Computed values

surface reaction CH₂NCHCH_ads → CHCHN_ads + CH₂_ads on Ni₂Al₃(101̄1), Al termination by harmonic transition-state theory on r2SCAN+rVV10//rev-vdW-DF2 (remark: the same calculation in rev-vdW-DF2 missed its lab check on barriers) → log10 of the forward rate constant in s⁻¹ (200 °C) 2.7, log10 of the forward rate constant in s⁻¹ (300 °C) 4.6, log10 of the forward rate constant in s⁻¹ (400 °C) 6.0, log10 of the backward rate constant in s⁻¹ (300 °C, per site at unit coverages) -5.1
gaseous CClBr, name: bromochloromethylene by binary-encounter-Bethe (BEB) theory on G0W0 levels//ωB97X-D3(BJ) (remark: this method missed its lab check) → peak total electron-impact ionization cross section 9.43 Å²
adlayer of atomic N on Al/Cu-terminated θ-CuAl₂(101), slab area 1.41 × 10⁻¹⁴ cm² per cell by RPBE//rev-vdW-DF2 (remark: not checked against measurements; the surface itself rearranges; lies above a mixture of thinner and denser layers in rev-vdW-DF2) → mean formation energy per adsorbate (8.5 per nm², against N2(g)) -0.52 eV
Ni3Si (Pm-3m), L12 structure, in tension along [111], other stresses relaxed by r2SCAN (remark: past the first instability in r2SCAN) → transverse strain (along [1-10], at 10% tensile strain) -1.8 %, transverse strain (along [1-10], at 12.5% tensile strain) -2.1 %, transverse strain (along [1-10], at 15% tensile strain) -2.4 %, transverse strain (along [1-10], at 17.5% tensile strain) -2.7 %, transverse strain (along [1-10], at 20% tensile strain) -2.9 %, transverse strain (along [1-10], at 22.5% tensile strain) -3.1 %
Cu (copper) (Fm3̄m, No. 225), point defect Sb_Cu by r2SCAN → Bader charge of Sb 0.12 e, magnetic moment of Sb 0 μB, relaxation volume 11.7 Å³, shortest Sb-Cu distance 2.62 Å
amorphous SiO_x network with stoichiometry x = 1.75 (represented by Si₄₀O₇₀), reaction Si-Si + HCl → Si-Cl + H-Si of one molecule with one Si-Si bond, 3 typical bonds, averaged by r2SCAN on r2SCAN+rVV10 geometries (remark: the same calculation in r2SCAN+rVV10 missed its lab check on reaction energies; the glass is a bond-switching model; many such bonds gave no path) → reaction energy (from the free gas and the empty glass, negative if favourable) 0.47 eV
Si(001)–Si₄O₅N₂ interface, Si atom (bonded to 4 Si at 2.37 to 2.43 Å; 2.9 Å from the defect's centre; 2.1 Å into the Si from the interface) at interstitial H (charge -1; 1.0 Å into the Si from the interface) in a stack by r2SCAN ΔSCF on HSE06 geometries (remark: atoms' shifts narrowly missed their lab check; one small model of the interface; a bond of the stack has broken; the frozen core made Si's shifts 12% too large in test molecules) → core-level Si 2p binding-energy shift (relative to the mean line inside the Si without the defect) -0.43 eV
Rh (Fm-3m), cleavage through a sheet of Sc on Rh sites in the (111) plane, 4.0 Sc per nm² or 1 per 4 primitive cells of the plane, neutral cell, cut between atomic planes 2.19 Å apart by RPBE on rescaled r2SCAN geometries (remark: not checked against measurements; may be of another magnetic state) → relaxed work of separation (both faces together) 3.55 J/m²